1. zircon-type ZrSiO₄, manganese interstitial (Mnᵢ), ground-state configuration along the migration path: GGA-PBEsol (remark: not checked against measurements) relaxation volume (charge 0) 10.3 Å³
2. amorphous ternary oxide containing gallium and zinc in a mole ratio of 2 to 1, Ga atom (with a share of the trapped electrons; neighbours O at 1.89, 1.94 and 1.99 Å; nearest metal Ga at 2.44 Å; 3.18 Å from the defect) at interstitial H (charge -1; as a hydroxyl; nearest metals Ga at 2.4 Å, Zn at 2.5 Å, Zn at 2.7 Å, Ga at 3.2 Å and Ga at 3.2 Å): LAK ΔSCF on r2SCAN geometries (remark: not checked against measurements; a learned potential made the glass; metals trap two of the electrons; without the cell's charged background, about 0.2 eV higher per unit of positive charge) core-level Ga 2p binding-energy shift (relative to its element's mean in the defect-free film) -0.26 eV
3. VN (space group P-6m2), dissolved Nb, rich limits set by the pure elements or spontaneous vacancies, ignoring other compounds: PBEsol on r2SCAN geometries (remark: the same calculation in r2SCAN missed its lab check) equilibrium activation energy of diffusion by V vacancies, from its most stable site (V-rich) 7.20 eV, equilibrium activation energy of diffusion by V vacancies, from its most stable site (N-rich) 4.45 eV
4. oxygen vacancy with incorporated nitrogen near the interface between amorphous ZrO₂ and the amorphous Al₂O₃ beneath it, in the amorphous Al₂O₃, 0.1 Å away from interface 1: r2SCAN meta-GGA (remark: one site in one model; the same calculation in HSE06 missed its lab check) transition level above valence band of amorphous ZrO2 (+2/0) 1.10 eV, transition level above valence band of amorphous ZrO2 (0/-1) 1.60 eV
5. wurtzite Ga₀.₆₇Sc₀.₃₃N(0001) sandwiched between short-circuited W-terminated WN(0001) electrodes, 8 cation monolayers, ordered supercell with zigzag chains of the less abundant cation, NiAs-type WN strained to match the film in-plane, single-domain: HSE06 band edges on the r2SCAN+rVV10 line-up (remark: this method missed its lab check; an interface reacted) electron barrier (interface that the polarization points away from) 1.40 eV, electron barrier (interface that the polarization points toward) 1.43 eV, hole barrier (interface that the polarization points away from) 2.88 eV, hole barrier (interface that the polarization points toward) 2.85 eV
6. HfO₂(1̄11) (monoclinic, hydroxylated, 2.3 terminal OH nm⁻² + 2.3 bridging OH nm⁻²), C atom (bonded to O and Cr, and to O of the surface) of intact adsorbed Cr(CO)6, θ = 0.76 nm⁻²: HSE06 ΔSCF on r2SCAN+rVV10 geometries (remark: its lab check passed, but had no case like this; a bond of the surface opens; less sure, as electrons probably drifted into a level that the hole pulls down) core-level C 1s binding energy (from the vacuum level of the adsorbate-free surface, calibrated to one measured line) 292.62 eV
7. amorphous In-Zn oxide (In:Zn = 1:2), Zn atom (bonded to 4 O; 3.24 Å from the defect) at an O vacancy (charge +2; the missing O was bonded to 2 In and 2 Zn; nearest metals In at 2.4 Å, Zn at 2.5 Å, Zn at 2.7 Å, In at 2.8 Å and Zn at 2.9 Å): r2SCAN meta-GGA (remark: such values missed their lab check; a learned potential made the glass; includes a lasting rearrangement of the glass) quadrupole coupling C_Q of ⁶⁷Zn 26.8 MHz, field-gradient asymmetry η 0.32
8. Ge(001)–GeO₂ interface, added F atom (bonded to 1 Ge at 1.73 Å; 0.7 Å into the amorphous GeO2 from the interface) at a Ge dangling bond (backed by two Ge and one O) with added F (charge 0; 0.1 Å into the Ge from the interface) in a stack: HSE06 hybrid DFT (remark: one small model of the interface) intrinsic-atomic-orbital (IAO) charge of F (ground state) -0.51 e
9. Pca2₁ ZrO₂ with 6.25% In on cation sites, compensated by vacancies on 1.56% of O sites, 0% biaxially strained (111) film, disorder represented by a single Zr₃₀In₂O₆₃ SQS, concerted polarization flip, polar and spacer layers exchanging roles: GGA-PBEsol (remark: not checked against measurements) switching barrier 35.3 meV per formula unit, energy of the reversed state relative to the start, with the dopants left in place 10.7 meV per formula unit, spontaneous polarization (half the charge switched along c) 50.2 μC/cm²
10. parallel MoSi₂N₄ bilayer halfway between AbBcBbA BcCaCcB and AbBcBbA CaAbAaC stacking, layers pressed together at 2 GPa, registry given from bottom to top, anions as capital letters: optB86b-vdW (remark: not checked against measurements) energy (enthalpy) relative to AbBcBbA BcCaCcB stacking 18.64 meV per unit cell, interlayer spacing between the facing atomic planes 2.898 Å
11. α-cristobalite SiO₂(101) slab bearing 4.9 single silanols (≡Si-OH) per square nanometer of surface, band of the bend of OH bonded to Si (mixed with the Si-O stretch of OH bonded to Si; one mode per cell) at the reacting site after the step O-MoCl3(OH)* + H2O → O-MoCl2(OH)2* + HCl (earlier: MoCl5 binds at O-H and loses Cl as HCl, then H2O replaces the grafted group's Cl with OH, releasing HCl), cell covering 1.6 square nanometres: GGA-PBEsol (remark: not checked against measurements; the product may have lower forms) infrared intensity (per cell, field normal to the surface) 2.4 km/mol
12. a-In–Ga–Zn–O with cation ratio In:Ga:Zn = 1:3:6, O atom (bonded to 1 In, 1 Ga and 1 Zn; to 1 In, 2 Ga and 1 Zn without the defect; 3.49 Å from the defect) at an O vacancy (charge +2; the missing O was bonded to 2 Ga and 1 Zn; nearest metals Ga at 1.6 Å, Ga at 2.0 Å, Zn at 2.4 Å, Ga at 3.3 Å and Zn at 3.3 Å): HSE06 on r2SCAN geometries (remark: such values missed their lab check; a learned potential made the glass; includes a lasting rearrangement of the glass) quadrupole coupling C_Q of ¹⁷O 5.26 MHz